DFT results

At the DFT-PBE level, Ho2Fe4Si5 (Ibam) shows a formation energy per atom of -0.42 eV atom⁻¹.
According to DFT-PBE, Ti3Ta3Al2C4 (P3m1) has a formation energy per atom of -0.74 eV atom⁻¹.
At the MACE-MPA-0 (machine-learned potential) level, BaCaZr2O6 (P4/mmm) shows a formation energy per atom of -3.30 eV atom⁻¹.
At the PET-OMAD-S (machine-learned potential) level, orthorhombic LiPbAlP₂ (Pmmm, #47) (remark: doubtful: it relaxed to a cell whose proportions differ from the given one's by over 8%) shows a formation energy per atom of -0.02 eV atom⁻¹.
At the DFT-PBEsol level, orthorhombic CaMgAsI (Pmm2, #25) (remark: doubtful: it includes the strain energy of another functional's geometry) shows a formation energy per atom of -0.90 eV atom⁻¹.
At the DFT-PBE level, MnFePtNi9 (P3m1) shows a formation energy per atom of -0.08 eV atom⁻¹.
According to DFT (r2SCAN), tetragonal PbZrO₃ (P4mm, #99) (remark: doubtful: it includes the strain energy of another functional's geometry) has a formation energy per atom of -2.71 eV atom⁻¹.
According to SevenNet-0 (machine-learned potential), Rb2SnF6 (P-3m1) has a formation energy per atom of -2.73 eV atom⁻¹.
At the PET-OMat-S (machine-learned potential) level, orthorhombic HfWTiN₃ (Imm2, #44) shows a formation energy per atom of -1.19 eV atom⁻¹.
According to vdW-DF-C09, triclinic H₁₂CuSnN₂O₆ (P-1, #2) (remark: doubtful: it includes the strain energy of another functional's geometry) has a formation energy per atom of -0.95 eV atom⁻¹.
According to PBE+U, Na2CaCoF7 (Ima2) has a formation energy per atom of -3.04 eV atom⁻¹.
According to r2SCAN+rVV10, Al4C2Sn (R3m) (remark: doubtful: it includes the strain energy of another functional's geometry) has a formation energy per atom of 0.05 eV atom⁻¹.